DFT results

[r2SCAN ΔSCF on r2SCAN+rVV10 geometries] bare AlN(10-10), surface Al atom (bonded to 3 N, and to C of the adsorbate; 0.1 Å above the adsorbate-free surface's top heavy atom; one of 2 alike) beside reacted InMe3 (split into CH3In (on N) and 2 × CH3 (on Al)), coverage 1.08 per nm² (remark: its lab check passed, but had no case like this; its calibration, in a metal, may not carry over; other products may be lower): Al 2p3/2 BE (vs. E_vac of the adsorbate-free surface, one-point calibration to experiment) = 77.55 eV
[PBEsol ΔSCF on r2SCAN+rVV10 geometries] bare (0001) surface of α-Al2O3, surface Al atom (bonded to 3 O, and to F of the adsorbate; 0.3 Å above the adsorbate-free surface's top heavy atom; one of 2 alike) beside the adsorbed product of the step MoF6 → MoF5* + F*, θ = 0.73 nm⁻² (remark: its lab check passed, but had no case like this; its calibration, in a metal, may not carry over; the product may have lower forms): Al 2p3/2 BE (vs. E_vac of the adsorbate-free surface, one-point calibration to experiment) = 78.97 eV
[RPBE ΔSCF on r2SCAN+rVV10 geometries] bare RuAl(110), surface Al atom (bonded to 6 Ru and 2 Al, and to O of the adsorbate; 0.2 Å above the adsorbate-free surface's top heavy atom) beside reacted AlMe2(OiPr) (split into C4H10AlO (on Al and Ru) and CH3 (on Ru)), coverage 1.00 per nm² (remark: its lab check passed, but had no case like this; its calibration, in a metal, may not carry over; other products may be lower): Al 2p3/2 BE (vs. EF, one-point calibration to experiment) = 72.40 eV
[r2SCAN ΔSCF on r2SCAN+rVV10 geometries] bare (110) face of NiAl, surface Al atom (bonded to 6 Ni and 4 Al; level with the surface's top heavy atom; one of 8 alike) (remark: its lab check passed, but had no case like this; its calibration, in a metal, may not carry over): Al 2p3/2 BE (vs. EF, one-point calibration to experiment) = 72.25 eV